DFT results

At the DFT (PBE) level, Ni4Cd3Ge3 (P2/m) (at 5 GPa) shows a N(E) within ~0.2 eV of EF of 0.335 states/eV per atom.